DFT results

a-InGaZnO₄ model prepared by cooling at 3 K/ps, O atom (bonded to 1 In and 2 Ga; 1.84 Å from the defect) at interstitial H (charge +1; as a hydroxyl; nearest metals Ga at 2.3 Å, Ga at 2.4 Å, In at 2.6 Å, Ga at 3.0 Å and Ga at 3.0 Å) by HSE06 on r2SCAN geometries (remark: such values missed their lab check; a learned potential made the glass) → nuclear quadrupole coupling constant C_Q of ¹⁷O 5.21 MHz